Computed values

r2SCAN gives AlCuPdZr [P-6m2] (remark: metallic, and in good metals electrons carry most of the heat) a bulk over shear modulus of 2.40, a longitudinal sound speed of 5.58 km/s, a transverse sound speed of 2.89 km/s, a mean sound speed of 3.23 km/s, a Debye temperature of 380 K and a minimum lattice thermal conductivity of 0.98 W/(m K). r2SCAN predicts that AuBaPdSr [F-43m] has a states at the Fermi level of 0.55 per eV per atom. r2SCAN gives Co2Pt2Rh5 [C2/m] a mean Bader basin volume (Co) of 10.1 Å³, a mean Bader basin volume (Rh) of 14.0 Å³ and a mean Bader basin volume (Pt) of 16.4 Å³. r2SCAN predicts that MnTi5 [P4/mmm] has a formation energy of 0.0 eV/atom. r2SCAN+rVV10 predicts that Ag3Br3Cl2 [Cm] has a states at the Fermi level of 0.17 per eV per atom. r2SCAN+rVV10 predicts that LaS3Sb [P21/c] has an electron effective mass of 1.20 m_e. HSE06 gives C14H13F2N3O2S [P-1] a calculated least direct gap of 2.90 eV and a calculated band gap with spin-orbit coupling of 2.85 eV. r2SCAN+U shifted to the HSE06 gap gives Fe3MgO12P3 [P1] a refractive index at 589 nm (at 36° from b) of 1.67, a refractive index at 589 nm (at 15° from c) of 1.70 and a refractive index at 589 nm (at 14° from a) of 1.78.